PBEsol predicts that Zn substituting for Ni in MnPdNiAu [I-4m2] (1 in 8) has a ΔE_sub of -0.99 eV.

r2SCAN predicts that a substitutional Zr atom (12-fold site) in A15 elemental chromium (1 in 32) has a ΔE_sub of 2.48 eV.

PBEsol gives a Zn dopant on a vanadium site in MgV2O4 [I4_1/amd, no. 141] (1 in 8) a ΔE_sub of 1.76 eV.

HSE06 predicts that a Li dopant on a Zn site (site 1 of 5) in ordered Mg0.375Zn0.625Se0.5Te0.5 [Pm, no. 6] (1 in 10) (remark: doubtful: it includes the strain energy of another functional's geometry) has a ΔE_sub of 0.41 eV.

PET-OMat-S (machine-learned potential) predicts that Pd substituting for Ni in Co2NiB [C2] (1 in 8) has a ΔE_sub of 0.75 eV.

r2SCAN predicts that a Na dopant on a Cu site in chalcopyrite CuBS2 (1 in 10) has a ΔE_sub of -0.52 eV.

HSE06 gives a Zn dopant on a Sn site (next to 2 Ag and 5 Au) in Au7AgIn6Sn2 [Pmm2, no. 25] (1 in 4) a ΔE_sub of -0.09 eV.

PET-MAD-S 1.6 (machine-learned potential) predicts that an In dopant on a Si site in A15 trimolybdenum silicide (1 in 8) has a ΔE_sub of 2.01 eV.